HSE06 predicts that Au replacing Hf (AuHf) in monoclinic hafnium oxide (N↑ − N↓ equivalent to 1 μB at q = -2 and 0 μB at q = -3) (remark: it has rearranged away from the named sites; such values missed their lab check) has a Franck–Condon relaxation energy in charge state -2 after a vertical transition from charge state -3 of 2.13 eV and a Franck–Condon relaxation energy in charge state -3 after a vertical transition from charge state -2 of 1.64 eV.